First-principles data

crystal, system, method, remark, result
the reaction SiH3N(CH3)2* → SiH2N(CH3)2* + H* on Co/Si-terminated CoSi(100) precovered with 3.4 CO per nm², 1.17 nm² cell, harmonic transition-state theory on rev-vdW-DF2, "this method missed its lab check on clean surfaces' barriers; may be too fast, as any rise to the separated fragments isn't counted", decadic logarithm of the reactive sticking coefficient at 300 °C in the absence of blocking by the layer 0.0
amorphous indium gallium zinc oxide with an atomic ratio of In:Ga:Zn = 1:3:6, "O atom (bonded to 3 Zn; 3.06 Å from the defect) at an O vacancy (charge +2; the missing O was bonded to 1 In and 3 Zn; nearest metals Zn at 2.0 Å, Zn at 2.0 Å, In at 2.4 Å, Zn at 2.5 Å and Zn at 2.9 Å)", LAK on r2SCAN geometries, such values missed their lab check; a learned potential made the glass, ¹⁷O quadrupole coupling C_Q (eQV_zz/h) 3.44 MHz
amorphous ternary oxide containing gallium and zinc in a mole ratio of 1 to 1, "O atom (neighbours Ga at 1.86 Å (which has 4 O), Ga at 1.86 Å (5 O), Zn at 2.21 Å (4 O), Zn at 2.27 Å (5 O); 2.61 Å from the defect) at an O vacancy (charge +2; the missing O was bonded to 2 Ga and 1 Zn; nearest metals Zn at 1.5 Å, Ga at 2.1 Å, Ga at 2.9 Å, Zn at 3.1 Å and Ga at 3.3 Å), 1 eV broadening, energy scale calibrated to ZnO's measured peak", r2SCAN with a full core hole, such values missed their lab check; a learned potential made the glass; includes a lasting rearrangement of the glass, "E_onset (O K-edge, σ = 0.25 Mb) 532.37 eV; intensity-weighted mean energy of the O K-edge absorption (528–548 eV) 538.64 eV; position of the 1st of 3 absorption peaks at the O K edge 535.1 eV; photon energy of O K-edge absorption peak 2 of 3 540.5 eV; O K-edge XAS peak energy E_peak (3rd of 3) 543.8 eV"
OH–Si(111) with one OH on every atop site, "band of the antisymmetric deformation of CH3 bonded to Si (6 modes per cell) at the reacting site after the step O-H* + SiMe3(NMe2) → O-SiMe3* + HNMe2, 1.2 nm² cell", r2SCAN+rVV10, not checked against measurements; an idealized termination; the product may have lower forms, IR band intensity per simulation cell (electric field along the surface normal) 10 km/mol
Ru(CO)3⁻ + NH3⁺ ion-pair channel of gas-phase Ru(CO)3(NH3) under electron impact, -, CCSD(T)//ωB97X-D3(BJ), not checked against measurements; some of this molecule's thresholds have a large triples correction, "E_th (thermochemical, 0 K) 9.85 eV"
Mo(CO)5⁻ formation by DEA to Mo(CO)5(py) with loss of pyridine in the gas phase, py: pyridine, ωB97M-V//ωB97X-D3(BJ), not checked against measurements, "E_th (thermochemical, 0 K) -0.43 eV"
otherwise clean Ge(001)-2×1, "reaction BCl2* → BCl* + Cl* (decomposition of an adsorbed fragment; the group's Cl moves to a surface Ge atom that is three or more bonds from its site, and its B atom bonds to a surface Ge atom that is bonded to its site) at neighbouring atoms of two dimers in one row (Ge-BCl2 and Ge-Cl), 2.56 nm² cell", HSE06-D3(BJ)//r2SCAN+rVV10, r2SCAN+rVV10 missed its lab check on barriers; other bonds change too, activation energy for the back reaction 0.74 eV
an O vacancy near the interface of amorphous La2O3 on amorphous SiO2, "1.2 Å into the amorphous SiO2 from interface 1, total charge 0, reaction: Si-Si + H2O → Si-OH + H-Si", r2SCAN+rVV10, one path at one site in one model; a route with other bond changes is lower; not checked against measurements, relative energy of the transition state (zero: separated neutral site and H2O gas molecule) 1.17 eV
otherwise bare InN(10-10), "reaction GeH4(g) + NH2* → NH(GeH3)* + H2(g) (exchange with a surface group; the two bonds swap partners) at a surface In atom, a neighbouring N bears H, 1.61 nm² cell", rev-vdW-DF2//r2SCAN+rVV10, not checked against measurements; the surface rearranged as it relaxed, activation barrier from an intermediate 1.02 eV; E_TS relative to separated reactants 0.35 eV; barrier for the back reaction out of an intermediate 0.93 eV
amorphous InGaZnO4 with 6.9 OH per nm², "band of the O-H stretch of weakly hydrogen-bonded OH bonded to Ga (one mode per cell) at the reacting site before the step O-SiH2(NHtBu)* + H2O → O-SiH2(OH)* + tBuNH2 (earlier: SiH2(NHtBu)2 binds at O-H and loses NHtBu as tBuNH2), 1.2 nm² cell", GGA-PBEsol, "one small patch, and a learned potential made the glass", average interatomic distance in the bonds that stretch 0.973 Å
first intermediate on the reaction profile for In-P bond breaking in water with HBr as the etchant (InP represented by the In(OH)2(H2O)-PH2 cluster), "3 further explicit waters, etchant at 1 mol/L, its parts already together, a path on which the metal first binds the new group; at this point: with the bond whole and a new group other than water on the metal", ωB97M-V/SMD//B3LYP-D4, -, Wiberg bond index of the In–P bond to the leaving group 0.90; IAO-derived charge of the indium center 1.15 e; IAO charge q(P) of the leaving atom -0.27 e; bond order (Wiberg) of the new In–Br linkage 0.73
"bare cubic TaN(100), distorted", "surface Ta atom (bonded to 5 N, and to Cl of the adsorbate; 0.7 Å below the adsorbate-free surface's top heavy atom; one of 2 alike) beside intact adsorbed MoCl5, coverage 0.65 per nm²", PBEsol ΔSCF on r2SCAN+rVV10 geometries, "its lab check passed, but had no case like this; the thin slab distorts; the surface is metastable, as it has a lower form; may be in another magnetic state; the slab is probably too thin, so it may be 0.4 eV off", Ta 4f7/2 BE shift from the substrate signal -0.02 eV
m-ZrO2, "substitutional F impurity at the O site next to a substitutional Nb impurity at the Zr site (FO–NbZr), charge 0, spin 1, on the O site with 3 Zr at a mean 2.09 Å, about C1 symmetry, nucleus: O with 3 Zr at 2.13 to 2.23 Å and 1 Nb at 2.20 Å, 2.2 Å from the atom with the most spin", r2SCAN on HSE06 geometries, in a test radical the isotropic part was over 25% off the all-electron value, isotropic hyperfine parameter a for ¹⁷O -1.89 MHz; ¹⁷O dipolar hyperfine coupling T (A∥ = a_iso + 2T) -1.79 MHz
reactant complex of the gas-phase oxidative addition Rh(EtCp)(CO) + HI → RhH(EtCp)I(CO), singlet, PBE0-D3(BJ)//ωB97X-D3(BJ), not checked against measurements, relative enthalpy at 298 K (vs. separated reactants) -101.6 kJ mol⁻¹
reaction HfCp2Cl2* → HfCpCl2* + (Cp)* on Si-terminated HfSi(210) (axes b < c < a), -, harmonic transition-state theory on r2SCAN+rVV10//rev-vdW-DF2, the same calculation in rev-vdW-DF2 missed its lab check on barriers; DFT didn't follow the whole path, "log10 k_fwd (s⁻¹) at 200 °C 3.1; log10 k_fwd (s⁻¹) at 300 °C 4.8; log10 k_fwd (s⁻¹) at 400 °C 6.1; common logarithm of the rate constant of the back reaction in s⁻¹ per site, at 300 °C and unit coverages -2.4; log10 of the reactive sticking coefficient at 300 °C 0.0"
the gas-phase oxidative addition Rh(hfac)(CO)2 + H2 → RhH2(hfac)(CO)2, hfac: hexafluoroacetylacetonate, r2SCAN-D4//ωB97X-D3(BJ), the same calculation in ωB97M-V missed its lab check on transition metals' reaction enthalpies, Δ_rH(298 K) 29.9 kJ mol⁻¹